β-phase Si<sub>3</sub>N<sub>4</sub> (0001) surface functionalized with NH<sub>2</sub> at 6.0 groups/nm² and NH at 6.0 groups/nm², etch step (*N)2(*NH)SiCl + HF(g) + H2O(g) → (*N)2SiClF···*NH2 + H2O(g) (HF adding across the Si-N back bond (to *NH), with H2O as the proton's relay), cell area 1.50 nm² by RPBE//r2SCAN+rVV10 (remark: not checked against measurements; includes a rearrangement after desorption; other bonds change too) → desorption energy E<sub>des</sub> of the volatile product -1.62 eV
AlN(0001), with OH on three in four of the top Al atoms and H2O on the rest, etch step *Al + *OH + HBr(g) → *Al-Br + H2O(g) (HBr turning OH into H2O), 1.00 nm² cell by HSE06-D3(BJ)//r2SCAN+rVV10 (remark: not checked against measurements; includes a rearrangement after desorption; other bonds change too; the polar slab has an unscreened field; the surface is metastable, as it has a lower form) → desorption energy E<sub>des</sub> of the volatile product 0.21 eV
β-Ga<sub>2</sub>O<sub>3</sub>(010), hydroxylated, terminal OH 5.8 nm⁻², bridging OH 5.8 nm⁻², reaction O-SnMe(NMe2)2* + H2O → O-SnMe(NMe2)(OH)* + HNMe2 (co-reactant's ligand exchange; following O-H* + SnMe(NMe2)3 → O-SnMe(NMe2)2* + HNMe2; the grafted Sn is bonded to one O and one OH of the surface), 1.37 nm² supercell by rev-vdW-DF2//r2SCAN+rVV10 (remark: not checked against measurements; includes a rearrangement after desorption) → energy of desorption of the gaseous product -0.24 eV
hydroxylated α-quartz SiO<sub>2</sub>(0001) with 9.7 geminal silanols per nm², etch step (*O)2SiF2 + HF(g) + NH3(g) → (*O)SiF3 + *OH + NH3(g) (HF breaking the Si-O back bond, with NH3 as the proton's relay), 1.44 nm² supercell by HSE06-D3(BJ)//r2SCAN+rVV10 (remark: not checked against measurements; a better way to the gas may need less) → ΔE<sub>des</sub> of the gaseous product 0.56 eV
hydroxylated m-ZrO<sub>2</sub>(-111) (4.5 bridging OH nm⁻²), reaction O-Zr(NEt2)3* + H2O → O-Zr(NEt2)2(OH)* + HNEt2 (co-reactant's ligand exchange; following O-H* + Zr(NEt2)4 → O-Zr(NEt2)3* + HNEt2; the grafted Zr is bonded to two O of the surface), cell area 1.33 nm² by RPBE//r2SCAN+rVV10 (remark: not checked against measurements; includes a rearrangement after desorption; other bonds change too) → volatile by-product desorption energy -1.83 eV
Ge(111), with one H on each top Ge atom, etch step (*Ge)SiI3 + I(g) → *Ge• + SiI4(g) (I• breaking the last Si-Ge back bond, from the Si side), 1.25 nm² cell by rev-vdW-DF2//r2SCAN+rVV10 (remark: not checked against measurements; its electronic state is in doubt) → ΔE<sub>des</sub> of the gaseous product 0.41 eV
alpha-Al<sub>2</sub>O<sub>3</sub>(1-102) bearing 4.1 terminal OH/nm² and 4.1 bridging OH/nm², etch step *Al + *OH + HF(g) → *Al-F + H2O(g) (HF turning OH into H2O), cell area 1.22 nm² by RPBE//r2SCAN+rVV10 (remark: not checked against measurements; a better way to the gas may need less) → desorption energy E<sub>des</sub> of the volatile product 1.04 eV
(110) CuCl surface, ligand transfer Cl* + Htfac → tfac* + HCl (tfac = trifluoroacetylacetonate), which hands tfac to a top Cu atom (originally bonded to 3 Cl), 1.60 nm² supercell by rev-vdW-DF2//r2SCAN+rVV10 (remark: not checked against measurements; includes a rearrangement after desorption; the whole slab distorted, so it may not be the real surface) → ΔE<sub>des</sub> of the gaseous product -0.52 eV
hydroxylated hexagonal La<sub>2</sub>O<sub>3</sub>(0001) with a surface OH concentration of 10.0 × 10¹⁴ cm⁻², reaction O-H* + O-Ti(NMe2)3* → (O)2Ti(NMe2)2* + HNMe2 (later ligand exchange; following O-H* + Ti(NMe2)4 → O-Ti(NMe2)3* + HNMe2; the grafted Ti is bonded to one O and one OH of the surface), 1.20 nm² supercell by r2SCAN+rVV10 (remark: not checked against measurements; includes a rearrangement after desorption; other bonds change too) → energy of desorption of the gaseous product 0.00 eV
bare rutile GeO2(110), etch step *OH + *OH → *O + H2O(g) (H2O forming from OH and a neighbouring OH; once the site has reacted with 2 HCl), 1.07 nm² cell by HSE06-D3(BJ)//r2SCAN+rVV10 (remark: not checked against measurements; a better way to the gas may need less; sensitive to the slab's thickness) → desorption energy E<sub>des</sub> of the volatile product 1.79 eV
silicon (111) with a full monolayer of OH, one on each top-layer atom, etch step (*Si)3Si(OH) + HF(g) + HF(g) → (*Si)2SiF(OH) + *SiH + HF(g) (HF breaking the Si-Si back bond, with a second HF as the proton's relay), cell area 1.15 nm² by r2SCAN+rVV10 (remark: not checked against measurements; a better way to the gas may need less) → desorption energy E<sub>des</sub> of the volatile product 0.49 eV
bare GaAs(110), etch step *Ga + *AsH2 + HCl(g) → *Ga-Cl + AsH3(g) (HCl turning AsH2 into AsH3; once the site has reacted with 2 HCl), 1.35 nm² cell by r2SCAN+rVV10 (remark: not checked against measurements; a better way to the gas may need less) → desorption energy E<sub>des</sub> of the volatile product 0.87 eV
otherwise clean GaN(10-10) slab with a single Al atom in the nearest like top site that has no bond to the site, reaction NH3(g) + CH3* → NH2* + CH4(g) (exchange with a surface group; the molecule's H atom bonds to the surface group's C atom, and the rest of the molecule stays on the surface) at a surface Ga atom, H adsorbed on a neighbouring N atom, 1.32 nm² slab cell by HSE06-D3(BJ)//r2SCAN+rVV10 (remark: not checked against measurements; includes a rearrangement after desorption) → energy of desorption of the gaseous product -0.07 eV
(0001) LaF<sub>3</sub> surface, ligand transfer F* + SiBr(CH3)3 → Br* + SiF(CH3)3, which hands Br to a top La atom (originally bonded to 9 F), 1.33 nm² supercell by ωB97M-V//r2SCAN+rVV10 (remark: not checked against measurements; includes a rearrangement after desorption) → ΔE<sub>des</sub> of the gaseous product -0.31 eV
hydroxylated monoclinic HfO2(-111), with 2.3 terminal OH and 2.3 bridging OH per nm², reaction O-H* + VO(OiPr)3 → O-VO(OiPr)2* + iPrOH (first ligand exchange), 1.31 nm² cell by HSE06-D3(BJ)//r2SCAN+rVV10 (remark: not checked against measurements; includes a rearrangement after desorption) → energy of desorption of the gaseous product -0.37 eV
Ru(10-10) with 1.1 Br/nm² on the terrace, etch step *Ru + *Br → RuBr(g) (the Ru is an adatom, and takes Br from the terrace), 0.92 nm² supercell by r2SCAN+rVV10 (remark: not checked against measurements; its electronic state is in doubt; r2SCAN+rVV10's magnetism here may be an artefact; the open-shell product is less sure) → ΔE<sub>des</sub> of the gaseous product 6.44 eV